Relaxed structures from a DFT study of the etch step (*N)2(*NH)SiF + HF(g) + HF(g) → (*N)2SiF2···*NH2 + HF(g) (HF adding across the Si-N back bond (to *NH), with a second HF as the proton's relay) on amorphous Si3N4 with 4.3 F and 4.3 NH per nm²

They can include metastable forms, forms that only their symmetry keeps from distorting, and reference structures, such as a clean host or a free molecule. Many lattices were held, and may come from another functional. Learned potentials proposed many of the starting structures, and made any amorphous part.

A slab (7 F, 20 H, 41 N and 31 Si atoms), relaxed in r2SCAN+rVV10 with the first 39 atoms held:
99
Lattice="10.7284 0 0 0.5929 10.8538 0 0 0 25" pbc="T T F"
H 2.188 4.547 6
H 5.754 2.33 6.18
H 10.494 4.261 6.169
H 3.997 7.335 6.398
H 6.981 8.052 6.418
H 3.483 2.948 6.589
H 6.258 10.457 6.727
H 5.228 4.859 6.786
Si 1.007 4.577 6.898
H 1.956 8.568 7.009
H 10.335 1.802 7.179
N 3.734 6.919 7.282
Si 5.192 1.868 7.478
N 3.711 2.662 7.536
N 8.811 6.255 7.483
H 2.967 10.382 7.474
N 5.474 0.144 7.553
H 8.732 0.884 7.606
H 11.187 8.916 7.608
N 0.959 6.191 7.706
Si 7.428 7.49 7.714
N 8.138 0.096 7.828
Si 4.791 5.75 7.882
Si 2.231 7.385 7.867
N 10.335 8.554 8.019
N 1.193 3.546 8.275
Si 10.277 6.88 8.401
N 3.258 10.443 8.433
Si 10.619 2.415 8.501
N 6.178 6.616 8.522
Si 6.697 0.455 8.707
N 6.376 2.136 8.839
Si 2.889 3.427 8.774
Si 9.291 9.658 8.783
Si 8.696 4.95 8.914
N 7.897 8.588 8.904
N 9.094 3.269 8.985
N 3.942 4.813 9.137
N 2.371 7.853 9.543
Si 2.268 0.799 9.618
N 0.544 1.143 9.564
Si 3.48 9.263 9.64
Si 7.498 3.031 9.814
N 9.793 5.96 9.791
N 7.268 4.736 9.885
N 3.086 2.269 10.001
N 4.977 8.642 10.034
Si 6.637 8.909 10.034
Si 6.416 6.196 10.213
N 7.096 10.526 10.34
N 9.64 10.532 10.312
Si 3.919 5.101 10.827
N 3.423 10.566 10.811
Si 10.527 0.261 10.895
Si 1.952 7.08 11.114
N 7.057 7.574 11.063
N 5.004 6.296 11.24
N 2.292 5.347 11.281
N 7.795 2.438 11.417
Si 10.016 5.761 11.46
Si 8.42 10.341 11.502
Si 3.649 2.46 11.632
N 4.639 3.806 11.642
Si 4.685 7.949 11.644
N 0.956 9.68 11.611
N 11.09 7.067 11.74
N 10.496 4.116 11.826
N 4.741 1.271 12.215
Si 9.429 2.757 12.229
N 3.023 8.006 12.15
N 10.47 1.359 12.261
Si 1.428 4.249 12.346
Si 4.367 10.708 12.272
Si 10.622 8.579 12.44
N 8.935 8.871 12.364
Si 6.448 1.771 12.468
N 8.708 6.028 12.534
Si 7.91 7.51 12.506
N 2.2 2.711 12.563
H 4.969 4.097 12.558
N 5.275 9.278 12.629
N 7.353 0.391 12.911
Si 2.117 9.369 12.866
Si 1.267 1.403 13.22
H 8.651 5.427 13.347
N 2.92 10.847 13.313
H 5.501 9.132 13.61
H 7.491 10.593 13.558
F 6.303 2.812 13.663
F 8.967 3.041 13.727
F 1.397 4.943 13.783
F 7.006 7.534 13.818
N 0.84 8.807 13.874
H 8.459 0.552 14.292
F 0.79 1.799 14.671
H 0.913 8.172 14.657
F 8.684 0.36 15.205
F 7.029 10.064 15.368
H 7.879 10.449 15.55

A slab (7 F, 20 H, 41 N and 31 Si atoms), relaxed in r2SCAN+rVV10 with the first 39 atoms held:
99
Lattice="10.7284 0 0 0.5929 10.8538 0 0 0 25" pbc="T T F"
H 2.188 4.547 6
H 5.754 2.33 6.18
H 10.494 4.261 6.169
H 3.997 7.335 6.398
H 6.981 8.052 6.418
H 3.483 2.948 6.589
H 6.258 10.457 6.727
H 5.228 4.859 6.786
Si 1.007 4.577 6.898
H 1.956 8.568 7.009
H 10.335 1.802 7.179
N 3.734 6.919 7.282
Si 5.192 1.868 7.478
N 3.711 2.662 7.536
N 8.811 6.255 7.483
H 2.967 10.382 7.474
N 5.474 0.144 7.553
H 8.732 0.884 7.606
H 11.187 8.916 7.608
N 0.959 6.191 7.706
Si 7.428 7.49 7.714
N 8.138 0.096 7.828
Si 4.791 5.75 7.882
Si 2.231 7.385 7.867
N 10.335 8.554 8.019
N 1.193 3.546 8.275
Si 10.277 6.88 8.401
N 3.258 10.443 8.433
Si 10.619 2.415 8.501
N 6.178 6.616 8.522
Si 6.697 0.455 8.707
N 6.376 2.136 8.839
Si 2.889 3.427 8.774
Si 9.291 9.658 8.783
Si 8.696 4.95 8.914
N 7.897 8.588 8.904
N 9.094 3.269 8.985
N 3.942 4.813 9.137
N 2.371 7.853 9.543
Si 2.265 0.8 9.616
N 0.543 1.138 9.559
Si 3.479 9.261 9.639
Si 7.495 3.032 9.817
N 9.794 5.962 9.791
N 7.269 4.739 9.882
N 3.087 2.266 10
N 4.978 8.644 10.023
Si 6.638 8.918 10.035
Si 6.42 6.198 10.211
N 7.105 10.532 10.343
N 9.643 10.512 10.313
Si 3.923 5.097 10.826
N 3.41 10.567 10.823
Si 10.522 0.256 10.887
Si 1.955 7.07 11.107
N 7.049 7.581 11.07
N 5.008 6.291 11.235
N 2.294 5.34 11.273
N 7.789 2.448 11.418
Si 10.018 5.756 11.459
Si 8.426 10.332 11.52
Si 3.661 2.457 11.627
N 4.64 3.806 11.641
Si 4.701 7.941 11.636
N 0.964 9.685 11.619
N 11.097 7.061 11.743
N 10.496 4.111 11.822
N 3.033 7.995 12.137
N 4.753 1.272 12.213
N 10.475 1.362 12.246
Si 9.416 2.751 12.23
Si 4.405 10.704 12.246
Si 1.428 4.245 12.337
Si 10.634 8.572 12.444
N 8.953 8.856 12.368
Si 6.473 1.747 12.5
N 8.706 6.022 12.531
Si 7.918 7.509 12.507
N 2.204 2.705 12.555
H 4.992 4.089 12.551
N 5.273 9.27 12.607
Si 2.133 9.346 12.846
N 7.39 0.387 12.894
Si 1.25 1.414 13.19
H 8.633 5.407 13.333
N 2.94 10.839 13.338
H 5.648 9.205 13.55
F 6.306 2.8 13.68
F 8.98 3.051 13.73
F 1.406 4.932 13.777
F 7.021 7.556 13.825
H 7.885 10.737 13.766
N 0.867 8.794 13.876
H 0.958 8.13 14.632
F 0.811 1.757 14.666
H 3.368 10.771 14.821
F 6.122 10.476 15.091
H 5.246 10.581 15.477
F 3.765 10.671 15.737

A slab (7 F, 20 H, 41 N and 31 Si atoms), relaxed in r2SCAN+rVV10 with the first 39 atoms held:
99
Lattice="10.7284 0 0 0.5929 10.8538 0 0 0 25" pbc="T T F"
H 2.188 4.547 6
H 5.754 2.33 6.18
H 10.494 4.261 6.169
H 3.997 7.335 6.398
H 6.981 8.052 6.418
H 3.483 2.948 6.589
H 6.258 10.457 6.727
H 5.228 4.859 6.786
Si 1.007 4.577 6.898
H 1.956 8.568 7.009
H 10.335 1.802 7.179
N 3.734 6.919 7.282
Si 5.192 1.868 7.478
N 3.711 2.662 7.536
N 8.811 6.255 7.483
H 2.967 10.382 7.474
N 5.474 0.144 7.553
H 8.732 0.884 7.606
H 11.187 8.916 7.608
N 0.959 6.191 7.706
Si 7.428 7.49 7.714
N 8.138 0.096 7.828
Si 4.791 5.75 7.882
Si 2.231 7.385 7.867
N 10.335 8.554 8.019
N 1.193 3.546 8.275
Si 10.277 6.88 8.401
N 3.258 10.443 8.433
Si 10.619 2.415 8.501
N 6.178 6.616 8.522
Si 6.697 0.455 8.707
N 6.376 2.136 8.839
Si 2.889 3.427 8.774
Si 9.291 9.658 8.783
Si 8.696 4.95 8.914
N 7.897 8.588 8.904
N 9.094 3.269 8.985
N 3.942 4.813 9.137
N 2.371 7.853 9.543
Si 2.27 0.799 9.618
N 0.545 1.139 9.559
Si 3.482 9.263 9.639
Si 7.494 3.035 9.812
N 9.795 5.959 9.793
N 7.267 4.74 9.881
N 3.085 2.271 10.004
N 4.979 8.642 10.03
Si 6.638 8.917 10.035
Si 6.416 6.2 10.212
N 7.103 10.532 10.34
N 9.645 10.518 10.309
Si 3.92 5.099 10.827
N 3.426 10.567 10.811
Si 10.529 0.25 10.886
Si 1.953 7.077 11.113
N 7.052 7.579 11.068
N 5.004 6.295 11.24
N 2.292 5.342 11.281
N 7.792 2.455 11.418
Si 10.013 5.759 11.462
Si 8.428 10.333 11.511
Si 3.655 2.46 11.633
N 4.642 3.807 11.643
Si 4.689 7.948 11.641
N 0.96 9.675 11.613
N 11.094 7.058 11.748
N 10.487 4.113 11.84
N 3.026 8.002 12.149
N 4.744 1.272 12.22
N 10.481 1.358 12.245
Si 9.427 2.736 12.206
Si 1.427 4.248 12.348
Si 4.372 10.709 12.271
Si 10.63 8.573 12.442
N 8.948 8.86 12.364
Si 6.461 1.741 12.479
N 8.699 6.026 12.533
Si 7.913 7.516 12.506
N 2.204 2.714 12.567
H 4.982 4.096 12.555
N 5.272 9.278 12.622
N 7.394 0.394 12.884
Si 2.124 9.366 12.863
Si 1.269 1.401 13.207
N 2.922 10.849 13.311
H 8.654 5.437 13.354
H 5.55 9.149 13.589
F 6.328 2.781 13.683
F 8.99 3.011 13.745
H 7.831 10.706 13.73
F 1.393 4.941 13.786
F 7.019 7.557 13.829
N 0.85 8.802 13.878
H 0.934 8.15 14.645
F 0.767 1.791 14.657
H 8.541 2.086 15.089
F 7.187 10.601 15.518
H 7.179 0.454 15.751
F 8.266 1.648 15.875

A slab (7 F, 20 H, 41 N and 31 Si atoms), relaxed in r2SCAN+rVV10 with the first 39 atoms held:
99
Lattice="10.7284 0 0 0.5929 10.8538 0 0 0 25" pbc="T T F"
H 2.188 4.547 6
H 5.754 2.33 6.18
H 10.494 4.261 6.169
H 3.997 7.335 6.398
H 6.981 8.052 6.418
H 3.483 2.948 6.589
H 6.258 10.457 6.727
H 5.228 4.859 6.786
Si 1.007 4.577 6.898
H 1.956 8.568 7.009
H 10.335 1.802 7.179
N 3.734 6.919 7.282
Si 5.192 1.868 7.478
N 3.711 2.662 7.536
N 8.811 6.255 7.483
H 2.967 10.382 7.474
N 5.474 0.144 7.553
H 8.732 0.884 7.606
H 11.187 8.916 7.608
N 0.959 6.191 7.706
Si 7.428 7.49 7.714
N 8.138 0.096 7.828
Si 4.791 5.75 7.882
Si 2.231 7.385 7.867
N 10.335 8.554 8.019
N 1.193 3.546 8.275
Si 10.277 6.88 8.401
N 3.258 10.443 8.433
Si 10.619 2.415 8.501
N 6.178 6.616 8.522
Si 6.697 0.455 8.707
N 6.376 2.136 8.839
Si 2.889 3.427 8.774
Si 9.291 9.658 8.783
Si 8.696 4.95 8.914
N 7.897 8.588 8.904
N 9.094 3.269 8.985
N 3.942 4.813 9.137
N 2.371 7.853 9.543
Si 2.268 0.801 9.615
N 0.545 1.144 9.563
Si 3.478 9.263 9.639
Si 7.498 3.029 9.816
N 9.79 5.963 9.793
N 7.269 4.734 9.887
N 3.09 2.268 9.999
N 4.979 8.647 10.033
Si 6.639 8.908 10.035
Si 6.417 6.196 10.215
N 7.095 10.527 10.343
N 9.641 10.542 10.308
Si 3.917 5.101 10.826
N 3.42 10.568 10.808
Si 10.529 0.263 10.895
Si 1.949 7.08 11.115
N 7.055 7.575 11.067
N 5.002 6.296 11.237
N 2.291 5.347 11.28
N 7.792 2.429 11.421
Si 10.01 5.767 11.464
Si 8.421 10.344 11.496
Si 3.648 2.461 11.63
N 4.639 3.807 11.642
Si 4.685 7.948 11.637
N 0.956 9.679 11.605
N 11.088 7.069 11.743
N 10.492 4.121 11.83
N 3.024 8.006 12.148
N 4.74 1.27 12.215
Si 9.429 2.759 12.235
N 10.47 1.361 12.261
Si 1.426 4.251 12.346
N 8.934 8.878 12.349
Si 4.36 10.71 12.266
Si 10.619 8.582 12.443
Si 6.445 1.772 12.472
N 8.701 6.034 12.541
Si 7.908 7.519 12.516
N 2.199 2.712 12.557
H 4.966 4.1 12.559
N 5.27 9.28 12.631
N 7.348 0.386 12.925
Si 2.116 9.369 12.862
Si 1.267 1.406 13.221
N 2.921 10.848 13.312
H 8.694 5.471 13.384
H 7.489 10.567 13.545
H 5.398 9.095 13.622
F 6.297 2.809 13.668
F 8.962 3.039 13.73
F 1.401 4.941 13.784
F 6.979 7.555 13.809
N 0.844 8.815 13.869
H 8.535 0.462 14.191
F 0.809 1.812 14.673
H 0.871 8.211 14.677
F 9.002 0.242 15.001
H 9.401 9.496 15.325
F 9.137 8.595 15.434

A slab (7 F, 20 H, 41 N and 31 Si atoms), relaxed in r2SCAN+rVV10 with the first 39 atoms held:
99
Lattice="10.7284 0 0 0.5929 10.8538 0 0 0 25" pbc="T T F"
H 2.188 4.547 6
H 5.754 2.33 6.18
H 10.494 4.261 6.169
H 3.997 7.335 6.398
H 6.981 8.052 6.418
H 3.483 2.948 6.589
H 6.258 10.457 6.727
H 5.228 4.859 6.786
Si 1.007 4.577 6.898
H 1.956 8.568 7.009
H 10.335 1.802 7.179
N 3.734 6.919 7.282
Si 5.192 1.868 7.478
N 3.711 2.662 7.536
N 8.811 6.255 7.483
H 2.967 10.382 7.474
N 5.474 0.144 7.553
H 8.732 0.884 7.606
H 11.187 8.916 7.608
N 0.959 6.191 7.706
Si 7.428 7.49 7.714
N 8.138 0.096 7.828
Si 4.791 5.75 7.882
Si 2.231 7.385 7.867
N 10.335 8.554 8.019
N 1.193 3.546 8.275
Si 10.277 6.88 8.401
N 3.258 10.443 8.433
Si 10.619 2.415 8.501
N 6.178 6.616 8.522
Si 6.697 0.455 8.707
N 6.376 2.136 8.839
Si 2.889 3.427 8.774
Si 9.291 9.658 8.783
Si 8.696 4.95 8.914
N 7.897 8.588 8.904
N 9.094 3.269 8.985
N 3.942 4.813 9.137
N 2.371 7.853 9.543
Si 2.27 0.799 9.618
N 0.545 1.139 9.56
Si 3.483 9.261 9.636
Si 7.495 3.034 9.815
N 9.794 5.962 9.793
N 7.268 4.74 9.881
N 3.084 2.271 10.006
N 4.98 8.639 10.026
Si 6.639 8.917 10.036
Si 6.418 6.199 10.212
N 7.103 10.532 10.343
N 9.642 10.516 10.309
Si 3.923 5.097 10.827
N 3.429 10.565 10.81
Si 10.525 0.248 10.883
Si 1.956 7.074 11.112
N 7.049 7.58 11.071
N 5.006 6.292 11.239
N 2.295 5.341 11.281
N 7.791 2.455 11.42
Si 10.016 5.756 11.461
Si 8.424 10.326 11.516
Si 3.664 2.458 11.633
N 4.644 3.807 11.642
Si 4.694 7.944 11.637
N 0.963 9.674 11.607
N 10.494 4.109 11.829
N 11.099 7.054 11.752
N 3.029 7.998 12.146
N 4.751 1.271 12.222
N 10.483 1.354 12.248
Si 9.422 2.743 12.224
Si 1.427 4.248 12.342
Si 4.382 10.708 12.264
Si 10.633 8.572 12.438
N 8.955 8.852 12.353
Si 6.474 1.739 12.493
H 4.999 4.092 12.55
N 8.703 6.022 12.533
Si 7.918 7.512 12.507
N 2.208 2.712 12.571
N 5.27 9.275 12.615
N 7.377 0.373 12.886
Si 2.129 9.362 12.853
Si 1.277 1.39 13.17
H 8.639 5.415 13.342
N 2.926 10.847 13.307
H 5.592 9.146 13.568
F 6.319 2.784 13.686
F 9 3.014 13.741
F 1.397 4.93 13.787
F 7.018 7.558 13.825
H 8.032 10.763 13.791
N 0.852 8.815 13.877
H 0.934 8.154 14.637
F 0.78 1.757 14.661
F 8.487 9.999 15.416
H 10.263 1.189 15.586
H 9.16 10.593 15.715
F 9.617 0.853 16.184
